## Sc2GeTe in P63/mmc
BEEF-vdW results
DOS within ~0.4 eV of EF: 0.272 states/eV per atom